crystal; symmetry; system; theory; remark; result
Ca₂Pt₂Cd(010) surface; Immm, no. 71; 8.7 Å thick layer; HSE; -; density of states within about 0.2 eV of the Fermi energy 0.263 states/eV per atom
InRhF6; C2/m; -; HSE12; doubtful; average electron effective mass 1.51 m0
MnGeCl₄; C2/m, no. 12; -; r2SCAN+rVV10; -; enthalpy of formation -1.28 eV per atom
delafossite PdCoO₂; R3̄m, no. 166; Co_Pd (q = 0) defect, 28-site supercell; LDA; -; "density of states within about 0.4 eV of the Fermi energy 0.569 states/eV per atom; spin polarisation near the Fermi level -14.96 %; total spin moment per cell 0.965 μ_B; highest spin magnetic moment among all atomic sites 1.133 μ_B"
RbMoTeO6; P312; -; PET-MAD-S 1.6 (machine-learned potential); -; mean atomic volume 17.1 Å³ per atom
MgRh4Zn2Ge; P4/mmm; -; r²SCAN; -; "a 4.244 angstrom; c-axis length 6.049 angstrom; D_calc 9.743 g/cm^3; average distance from each atom to its closest neighbor 2.586 angstrom; mean bond length at the Mg site for 8-fold coordination 2.647 angstrom"
Cs₂CeCl₆ (cesium hexachlorocerate(IV)); Fm3̄m, no. 225; (111) facet, 6.1 Å thick layer; HISS; -; calculated E_g 4.04 eV
Y₂ZnGa₃; P3m1, no. 156; -; PET-MAD-S 1.6 (machine-learned potential); -; wavenumber of the lowest-lying optical phonon at the Brillouin zone centre (negative if imaginary) 89.40 cm⁻¹
Mg₂LaZn₂(100) surface; I4/mmm, no. 139; 4.3 Å thick layer; r²SCAN; -; work function Φ 3.38 eV
YSc4In3N8; P2/m; neutral N vacancy (next to 3 In, 2 Sc and 1 Y), 32-atom cell; r²SCAN; -; "average outward movement of the atoms coordinating the defect site 0.034 angstrom; largest displacement of a host atom 0.117 angstrom"
ThTlTe₂Br(010) surface; P2₁/m, no. 11; 4.4 Å thick layer; r²SCAN; -; ionization potential 5.42 eV
Sr₂SbBr(101) surface; I4₁/amd, no. 141; 5.8 Å thick layer; HSE; -; surface formation energy 0.35 J/m2